[HSE06 on r2SCAN+rVV10 geometries] m-Hf0.5Zr0.5O2 (110) slab in vacuum (P21/c, 6 cation layers), Hf planes alternating with Zr planes, no capping or adsorbates (remark: this method missed its lab check; the k-mesh can miss a band edge): ionisation potential from the bulk valence band maximum averaged over the two faces = 6.78 eV
[r2SCAN+rVV10] free-standing TiO2(100) thin film (rutile, P42/mnm, 6 cation layers), 2 by 2 cell, each surface having taken up 3 HCl for every 54 Å² (remark: not checked against measurements; sensitive to the arrangement of H; the k-mesh can miss a band edge): E_vac − E_VBM at the surface with the higher E_vac = 8.02 eV, E_vac − E_VBM at the surface with the lower E_vac = 7.96 eV, χ (face with higher E_vac) = 5.93 eV, electron affinity (E_vac − E_C), lower-E_vac surface = 5.87 eV, calculated E_gap (counting any surface states) = 2.1 eV